Calculations on SrY2Ag3 (P4/mmm, tetragonal) with r²SCAN yield a density of states at the Fermi energy of 0.73 per eV per atom.
With r²SCAN, we obtain for Hf4CuGe4 (C2/m) a ρλ product along the least favorable axis of 26.7 ×10⁻¹⁶ Ω m².
Calculations on Mn2Sn (Pnma, orthorhombic) with r²SCAN yield a mean net atomic charge of Mn from Bader analysis of 0.30 e and a mean net atomic charge of Sn from Bader analysis of -0.61 e.
With r²SCAN, we obtain for La2Y3Ru2 (C2/m, monoclinic) a bulk modulus K of 47 GPa.